When [Ti(C2O4)(H2O)4]⁺ in aqueous solution (octahedral, doublet, ligand bound by 2 carboxyl O; ligand, in any protonation state: oxalate) is calculated with ωB97M-V/SMD//B3LYP-D4 with no outer waters, the highest occupied molecular orbital (HOMO) energy is -8.997 eV, the ε_LUMO (orbital may be diffuse) is 0.182 eV, the implicit-solvent free energy of solvation is -569.3 kJ/mol and the magnitude of the dipole moment with the center of mass as origin is 28.52 D. When thermal ALD of Ru on Ru(10-11) from Ru(EtCp)(dmpd), then NH3 (doses: 10 Pa for 2 s then 100 Pa for 10 s, with 5 s purges, dmpd: 2,4-dimethylpentadienyl) is calculated with a mean-field microkinetic model on RPBE//rev-vdW-DF2 (worse than guessing on published processes) (remark: this model missed its lab check; the model has no sink for the precursor's carbon, so any that stays limits growth; no growth of Ru; that may be false, as this functional puts deposition too far uphill), the net growth per cycle of ruthenium at a deposition temperature of 100 °C is 0.00 atoms/nm², the net growth per cycle of ruthenium at a deposition temperature of 200 °C is 0.00 atoms/nm², the net growth per cycle of ruthenium at a deposition temperature of 300 °C is 0.00 atoms/nm² and the net growth per cycle of ruthenium at a deposition temperature of 400 °C is 0.00 atoms/nm². We ran r2SCAN on HSE06 geometries on Os_Al in corundum (Al2O3) (0 charge state, S = 1/2, symmetry close to C3) and found that its sum of Al atomic spin populations is 0.01 electrons, its sum of O atomic spin populations is 0.22 electrons and its sum of Os atomic spin populations is 0.77 electrons. We ran HISS on Zn on Sn's site in rutile SnO2 in P42/mnm (net spin 3 μB at charge +1 and 2 μB at charge 0) (remark: the same atoms are lower as another defect; this method missed its lab check) and found that its (+/0) level relative to the valence band maximum is 1.21 eV and its (+/0) level's depth below the conduction band minimum is 2.84 eV.